Calculated properties

Crystal; Case; Theory; Remark; Classical activation energy for electron capture at charge +3, from the CC diagram [eV]
monoclinic HfO2; substitutional P impurity at the O site (PO), at the O site with 4 Hf neighbors (average distance 2.20 Å), spin moment 0 μB in the +3 charge state and 1 μB in the +2 charge state, with the +2 charge state in a metastable structure; DD-r²SCAN; "it has rearranged away from the named sites; one charge is never the lowest (negative U); the carrier changes its orbital on the way; from an extrapolated curve; such barriers missed their lab check, and real ones can be far lower"; 0.06